Computed values

Ga-Zn-O in the amorphous phase (Ga:Zn at. ratio 5:1), Ga atom (bonded to 4 O; 3.99 Å from the defect) at an O vacancy holding one H (charge -1; as H on metal; the missing O was bonded to 2 Ga and 1 Zn; nearest metals Ga at 1.6 Å, Ga at 1.6 Å, Zn at 2.3 Å, Ga at 2.9 Å and Ga at 3.1 Å) | LAK on r2SCAN geometries (remark: such values missed their lab check; a learned potential made the glass; metals trap two of the electrons) | quadrupole coupling C_Q of ⁷¹Ga: -15.4 MHz
Ga-Zn-O in the amorphous phase (Ga:Zn at. ratio 2:1), Ga atom (bonded to 4 O at 1.79 to 1.86 Å), defect-free, quenched sample 8 | DFT-r2SCAN (remark: such values missed their lab check; a learned potential made the glass) | quadrupole coupling C_Q of ⁷¹Ga: 15.4 MHz | field-gradient asymmetry η: 0.88